Calculated properties

## Ti6IrGe2 (space group P-62m)
DFT-LDA results
mean density of states in a window of roughly ±0.4 eV centred on EF: 1.065 states/eV per atom

## La₂AgSi₃ (space group Fmmm)
optB88-vdW results
mean density of states in a window of roughly ±0.4 eV centred on EF: 0.430 states/eV per atom

## ScGa₁₁Ge₆O₃₀ (space group P1)
MACE-MPA-0 (machine-learned potential) results
ΔEf: -1.99 eV atom⁻¹

## BaNiGe (space group Pnma), (100) facet, 11.7-Å-thick slab
optB88-vdW results
WF: 2.98 eV

## Ba₄SSe₃ (space group R3̄m), (112̄0) facet, 6.9-Å-thick slab
HSE06 hybrid DFT results
calculated band gap: 1.92 eV

## Mn₂GeI₆ (space group P3̄1m), neutral antisite Mn on the I sublattice (Mn_{I}), 27-atom cell, chemical potentials of the pure elements
r2SCAN meta-GGA results
remark: not the ground state; doubtful: it includes the strain energy of another functional's geometry
formation enthalpy: 2.76 eV

## La₂YScO₆ (space group P6̄m2)
DFT (PBEsol) results
S-wave velocity of the polycrystalline material: 2.909 km/s
Debye temperature ΘD from the average sound velocity: 363.2 K

## Ti₃Rh (space group Cmcm), Ta dopant on a Ti site (Ta_{Ti}) (site 1 of 2), sublattice concentration 1/24
r2SCAN meta-GGA results
lattice constant a: 6.395 Å
cell parameter along the b axis: 8.887 Å
lattice parameter c: 4.408 Å
average nearest-neighbor distance at the 14-coordinate dopant site: 2.912 Å
relative change in volume per atom: 0.302 %